Calculated properties

Compound, Symmetry, System, Functional, Minimum B–Te interatomic distance in charge state +3 [angstrom], Minimum B–Te interatomic distance in charge state +1 [angstrom]
rhombohedral Bi2Te3, R-3m, interstitial B, DD-RSH-CAM, 2.28, 2.30